Calculated properties

At the r²SCAN level, Ba4Au2SbP [P2/m] shows a bulk modulus of 25 GPa. At the MACE-MPA-0 (machine-learned potential) level, Ta4Pd [Fmmm] shows a bulk modulus of 199 GPa. According to SevenNet-l3i5 (machine-learned potential), CaCoGe [P4/nmm] (remark: doubtful: it relaxed to a cell whose proportions differ from the given one's by over 8%) has a bulk modulus of 28 GPa. According to r²SCAN, Hf2Ti2C3O [R-3m] (at 15 GPa) has a bulk modulus of 295 GPa. At the SevenNet-l3i5 (machine-learned potential) level, GdCuO2 [R-3m] shows a bulk modulus of 111 GPa. According to rev-vdW-DF2, MgAl2S4 [R-3m] has a bulk modulus of 42 GPa. According to EAM (force field), CoCu2 [P-3m1] has a bulk modulus of 133 GPa. At the GGA-PBEsol level, Nb2WTiO8 [Cmmm] shows a bulk modulus of 256 GPa. At the MACE-MPA-0 (machine-learned potential) level, FePd6Ni [P4/mmm] shows a bulk modulus of 167 GPa. According to MACE-MPA-0 (machine-learned potential), MnFe2PtNi4 [P4/mmm] has a bulk modulus of 183 GPa. At the PET-MAD-S 1.6 (machine-learned potential) level, Na2HgSnS2Te2 [Fmm2] shows a bulk modulus of 28 GPa. At the r²SCAN level, Mn4FePtNi4 [P4mm] shows a bulk modulus of 164 GPa. According to GGA-PBEsol, sodium antimonite (NaSbO2) [C2/c] has a bulk modulus of 41 GPa. At the LDA level, niobium carbide (NbC) [Fm-3m] (on the lattice of HfC) shows a bulk modulus of 229 GPa. When unstrained NbC (Fm-3m) is measured, the bulk modulus is 296 GPa. At the EAM (force field) level, CuNiPt2 [P-1] shows a bulk modulus of 201 GPa. According to Stillinger-Weber (force field), CdHgSSe [Ima2] has a bulk modulus of 58 GPa.